Computed values

monoclinic HfO2 (space group P21/c), Be on Hf's site, charge -2, C1 symmetry by RPBE at r²SCAN's lattice => mean distance from Be to 3 O neighbours (for the defect's Be) 1.561 Å